Calculated properties

According to DFT (r2SCAN), the gold-silicon pair (Au_Si–Si_i) in silicon (Si) (total magnetic moment 0 μB for q = +1 and 1 μB for q = 0) (remark: it has rearranged away from the named sites; one charge is never the lowest (negative U); such values missed their lab check) has a relaxation energy (charge +1, from the geometry of charge 0) of 0.18 eV.
According to hybrid DFT (HSE06), a silicon dopant on an aluminum site in θ-alumina (C2/m) (4-fold O-coordinated Al site, mean distance 1.77 Å, total magnetic moment 1 μB for q = 0 and 0 μB for q = -1) (remark: one charge is never the lowest (negative U); from an extrapolated curve; such values missed their lab check) has a relaxation energy (charge -1, from the geometry of charge 0) of 1.60 eV and a Huang Rhys factor (charge -1, from the geometry of charge 0) of 21.
According to DD-r2SCAN, Ca on Y's site in cubic Y2O3 (Ia-3) (on the Y site with 6 O neighbours at a mean 2.28 Å, net spin 1 μB at charge 0 and 0 μB at charge -1) (remark: the same atoms are lower as another defect; from an extrapolated curve; such values missed their lab check) has a relaxation energy (charge 0, from the geometry of charge -1) of 1.21 eV and a Huang Rhys factor (charge 0, from the geometry of charge -1) of 33.
According to DD-r2SCAN, interstitial Al in wurtzite AlN (P63mc) (net spin 1 μB at charge +2 and 0 μB at charge +1) (remark: one charge is never the lowest (negative U); such values missed their lab check) has a relaxation energy (charge +2, from the geometry of charge +1) of 1.35 eV, a Huang Rhys factor (charge +2, from the geometry of charge +1) of 38, an effective phonon energy (charge +2, along the +2/+1 configuration coordinate) of 32 meV, a relaxation energy (charge +1, from the geometry of charge +2) of 1.32 eV, a Huang Rhys factor (charge +1, from the geometry of charge +2) of 38 and an effective phonon energy (charge +1, along the +2/+1 configuration coordinate) of 31 meV.